We ran ωB97M-V/C-PCM//B3LYP-D4 on Si-Si scission by OH⁻(aq) (Si model cluster: SiH2(OH)-SiH2SiH3) (with 3 extra explicit water molecules and 1 M etchant, via an associative route) (remark: this method missed its lab check) and found that its Gibbs free energy barrier at 25 °C (largest rise from the reactants or any preceding minimum) is 46.3 kJ mol⁻¹ and its log10 of the pseudo-first-order Eyring rate constant per bond in s⁻¹ at 25 °C and 1 mol/L etchant is 4.7.